DFT results

According to r²SCAN, triclinic GaSrB2S2O4 (P-1) (remark: doubtful: the cell and its end members may not have kept one structure) has an E_mix (ref. SrGaB2O6 and SrGaB2S6, both R-3) of -75.30 meV per atom.